DFT results

Crystal	Space group	Case	Functional	Remark	Equilibrium activation energy Q for diffusion via C vacancies in the Hf-rich limit, measured from its lowest-energy site [eV]	Q (V_C mechanism, equilibrium, C-rich, from the most stable site) [eV]
HfC	Fm-3m, cubic	Ga dissolved, Δμ_i ≤ 0 and vacancy E_f ≥ 0 as the only bounds on the rich limits, no limits from other compounds	optB86b-vdW on r²SCAN geometries	the same calculation in r2SCAN missed its lab check	3.22	4.65